DFT results

We ran hybrid DFT (HSE06) on Br2Cl4MoRb2 [I4/mmm, No. 139] and found that its net magnetic moment is 0.22 μB per atom.